{"compound": "amorphous SiO2 with 4.1 OH per nm²", "system": "band of the bend of CH bonded to two C and Hf (the 2nd highest in wavenumber of 6 such; one mode per cell) at the reacting site after the step O-H* + (O)2Hf(C5H5)(NMe2)* → (O)3Hf(C5H5)* + HNMe2 (earlier: HfCp(NMe2)3 binds at O-H and loses NMe2 as HNMe2, then the grafted group loses NMe2 as HNMe2 to another O-H), 1.5 nm² cell", "method": "r2SCAN+rVV10", "remark": "not checked against measurements; one small patch, and a learned potential made the glass; the product may have lower forms", "per-cell infrared absorption intensity for light polarized normal to the surface [km/mol]": 0.1}